{"compound": "delafossite YCuO₂", "space_group": "R-3m", "system": "+0.8% isotropic strain within the (0001) plane", "method": "DFT (PBEsol)", "lattice constant a [Å]": 3.540, "lattice constant c [Å]": 16.84, "density [g/cm³]": 5.027, "mean distance to the nearest neighbour [Å]": 1.923, "shortest distance from Cu to its first shell of neighbours [Å]": 1.805, "longest distance from Cu to its first shell of neighbours [Å]": 1.805, "expt.": "unstrained YCuO2 (delafossite, R-3m): a = 3.533, c = 17.136 Å"}
{"compound": "CaAg₂SiSeS₃", "space_group": "P1", "method": "TM", "remark": "doubtful: it relaxed to a cell whose proportions differ from the given one's by over 8%", "energy of mixing from CaAg2SiSe4 and CaAg2SiS4 in the I222 structure [meV/atom]": 2.378}